Calculations on tetrakis(dimethylamido)hafnium adsorbed on a full inhibitor layer of (dimethylamino)trimethylsilane (bound by SiMe3(NMe2) + H* → SiC3H9* + C2H7N; 3.1 per nm²) on hydroxylated (-111) surface of monoclinic HfO2 with terminal and bridging OH coverages of 2.3 and 2.3 nm⁻², respectively (1.31 nm² cell) with r²SCAN+rVV10 yield a closest approach of the molecule's N to any inhibitor H atom of 2.52 Å and a Δz of the precursor's Hf from the undisturbed layer's top heavy atom, positive above it of 3.0 Å.